Calculated properties

## wurtzite zinc(II) oxide, O monovacancy paired with an O monovacancy, total spin moment of 1 μB in the +1 charge state and 0 μB in the 0 charge state
HISS results
remark: one charge is never the lowest (negative U); the pair isn't bound at some charges; such barriers missed their lab check, and real ones can be far lower
non-radiative electron-capture barrier by Marcus theory, starting from charge state +1: 0.00 eV
Marcus barrier for hole capture in charge state 0: 0.30 eV